Simulation summary

| Crystal | Symmetry | Case | Theory | Remark | Result |
|---|---|---|---|---|---|
| indium monophosphide | F-43m, #216 | Sn solute atom at an P lattice site, coherent TB on (111),, rotation twin, q = -1 | r2SCAN (VASP) | - | Bader charge of Sn (on the site nearest the fault plane) -0.3 e; shortest Sn-In distance (on the site nearest the fault plane) 2.694 Å; displacement of Sn off its site (on the site nearest the fault plane) 0.00 Å; Bader charge of Sn (far from the fault) -0.3 e; shortest Sn-In distance (far from the fault) 2.694 Å; displacement of Sn off its site (far from the fault) 0.00 Å |
| Cl at the symmetric Σ3 (111)[1-10] tilt GB in body-centered cubic Mo | - | boundary loaded with 1.45 solute atoms per nm² | r²SCAN | this method missed its lab check | segregation energy from its most stable site in bulk Mo (negative if bound) (most stable site) -1.93 eV |
| diamond cubic Si | Fd-3m | Te on Si's site next to interstitial H, charge +1, C3v symmetry, local vibrational mode: the 2nd highest of 2, a bend or wag of H across its bond to Si, 2-fold degenerate | HSE06 at r2SCAN's lattice | - | harmonic wavenumber (64-site cell, one k-point) 839 cm-1 |
| isolated zirconium atom on a free-standing hexagonal BN monolayer with a single nitrogen vacancy | - | - | HSE06+rVV10 on r2SCAN+rVV10 geometries | not checked against measurements; a trap on the path costs more to leave | barrier to pass through the sheet from where it lands (from above) 3.21 eV; barrier to pass through the sheet from where it lands (from below) 3.21 eV |